First-principles data

Compound	Space group	Method	Result
CdCo15(CO3)16	No. 148	r²SCAN+U	mass density 4.28 g/cm^3; formation energy with respect to competing phases 3 meV per atom
Pd7Se2	No. 14	r²SCAN+rVV10	elastic shear modulus 36 GPa; E-modulus 100 GPa